First-principles data

Q: What does r²SCAN+rVV10 give for Sr2Ca3As4 (P21/c)?
A: The C44 is 35.1 GPa, the C55 is 31.9 GPa, the C66 is 32.4 GPa, the C15 is 5.2 GPa, the C25 is -0.3 GPa and the C35 is 1.4 GPa.

Q: What does r2SCAN meta-GGA give for NbVW4 (P4/mmm)?
A: The mean atomic volume is 15.7 Å³ per atom.

Q: What does r²SCAN+rVV10 shifted to the HSE06 gap give for RbMnAlTe3 (Cmcm)?
A: The theoretical E_onset − E_g is 1.27 eV, the photon energy at which the direct absorption coefficient reaches 10 μm⁻¹ is 2.99 eV, the coefficient of direct absorption for 589 nm light is 0.081 per μm and the theoretical maximum power conversion efficiency of a 0.5 μm thick solar cell from direct absorption is 6.6 %.

Q: What does r2SCAN meta-GGA give for Ti4Ge3Si (P21/m)?
A: The mean Bader charge on titanium atoms is 1.26 e, the mean Bader charge on germanium atoms is -1.27 e and the mean Bader charge on silicon atoms is -1.23 e.